Calculations on Sc$_{3}$Sb$_{2}$Se [Immm] with PET-OMAD-S (machine-learned potential) yield a formation energy of -1.2 eV per atom.
Calculations on Ni$_{2}$Cd$_{3}$ [P$\bar{3}$m1] with PET-OMat-S (machine-learned potential) yield a formation energy of 0.1 eV per atom.
Calculations on InAl$_{3}$N$_{3}$As [P3m1] with HSE06 yield a formation energy of -0.6 eV per atom.
Calculations on SnPb$_{3}$Te$_{4}$ [Pm$\bar{3}$m] with rVV10+SOC yield a formation energy of -0.3 eV per atom.
With HSE06, we obtain for BaTiP$_{2}$S$_{8}$ [P$\bar{3}$] a formation energy of -0.9 eV per atom.
With WC, we obtain for Zr$_{4}$NiGe [I422] (remark: doubtful: it includes the strain energy of another functional's geometry) a formation energy of -0.5 eV per atom.
With AM05, we obtain for Ga$_{2}$AlBSb$_{4}$ [R3m] (remark: doubtful: it includes the strain energy of another functional's geometry) a formation energy of 0.1 eV per atom.
Calculations on CdGa$_{4}$Sb$_{4}$Te [R3m] with PBEsol yield a formation energy of -0.2 eV per atom.
Calculations on NbTaAl10 [P312] with r²SCAN yield a formation energy of -0.2 eV per atom.
With PET-MAD-S 1.6 (machine-learned potential), we obtain for AgHg$_{2}$BSe$_{4}$ [Pmn2$_{1}$] a formation energy of -0.2 eV per atom.
Calculations on La2NiZn [Amm2] with SevenNet-l3i5 (machine-learned potential) (remark: doubtful: it relaxed to a cell whose proportions differ from the given one's by over 8%) yield a formation energy of -0.3 eV per atom.
Calculations on BaCuSi$_{2}$P$_{3}$ [P2$_{1}$/m] with r²SCAN yield a formation energy of -0.6 eV per atom.
With LDA, we obtain for CdHgZn$_{2}$Te$_{2}$Se$_{2}$ [Cm] (remark: doubtful: it includes the strain energy of another functional's geometry) a formation energy of -0.4 eV per atom.
With r²SCAN, we obtain for Y$_{2}$Se$_{2}$Te [Immm] a formation energy of -2.0 eV per atom.
With PBEsol, we obtain for ZnBeSe$_{2}$ [I$\bar{4}$2d] a formation energy of -0.7 eV per atom.
With MS0, we obtain for Ca$_{2}$BiI [R$\bar{3}$m] a formation energy of -1.2 eV per atom.
Calculations on Sc$_{2}$In$_{2}$Ga$_{3}$N$_{7}$ [R3m] with LDA (remark: doubtful: it includes the strain energy of another functional's geometry) yield a formation energy of -0.8 eV per atom.
Calculations on Ga$_{7}$AsSb$_{6}$ [R3m] with PET-MAD-S 1.6 (machine-learned potential) yield a formation energy of -0.3 eV per atom.
Calculations on LaBN$_{2}$ [R$\bar{3}$m] with MS2 (remark: doubtful: it includes the strain energy of another functional's geometry) yield a formation energy of -1.3 eV per atom.
Calculations on PtIr$_{2}$Cu$_{3}$ [P$\bar{6}$m2] with HSE06 yield a formation energy of 0.0 eV per atom.
With rVV10, we obtain for Ti$_{2}$MoGe$_{2}$Si$_{4}$ [C222] a formation energy of -0.3 eV per atom.
Calculations on CaMg2Al2Se6 [P1] with MS1 (remark: doubtful: it includes the strain energy of another functional's geometry) yield a formation energy of -1.2 eV per atom.
With PBEsol, we obtain for LaAu$_{2}$Zn$_{2}$ [I4/mmm] a formation energy of -0.5 eV per atom.
With r²SCAN, we obtain for SrCuH$_{4}$ [I4/mcm] a formation energy of -0.1 eV per atom.